CrMg2O8P2 (P-1, #2) / r2SCAN+U (remark: the magnetic order is undecided) / magnetic moment 0.31 μ_B/atom
LuZrHgGa2 (Pmc21) / PBE / magnetic moment 0.00 μ_B/atom